Computed values

monoclinic C2BiO3 (C2/m, No. 12) by rev-vdW-DF2 -> cell volume per atom 14 Å^3/atom